Simulation summary

crystal & case & theory & remark & isotropic ¹⁷⁷Hf hyperfine coupling a [MHz] & axial ¹⁷⁷Hf hyperfine coupling b (A∥ = a + 2b) [MHz] \\
\hline
m-hafnium oxide & point defect Al_Hf, charge +1, spin 1, about C1 symmetry, nucleus: Hf with 7 O at 2.03 to 2.25 Å, 2.25 Å from the atom with the most spin & DFT-HSE06 & a lower, rearranged state exists; the isotropic part lacks core polarization & -15.0 & -0.54 \\